Computed values

crystal	symmetry	system	theory	remark	result	lab value
In2RbKAs2O	Cm, #8	-	WC	-	computed minimum direct energy gap 0.693 eV	-
LiK2As	R3m, #160	-	optB88-vdW	doubtful: it relaxed to a cell whose proportions differ from the given one's by over 8%	electron effective mass 0.14 mₑ	-
ZnBa2Te2F2	P-4m2, #115	applied [001]–[100] shear of +2.25%	GLLB-SC	-	computed minimum direct energy gap 2.709 eV	-
zincblende aluminum arsenide	F-43m, #216	-	AFQMC	-	bulk modulus B 79 GPa	bulk modulus 77 GPa (zincblende)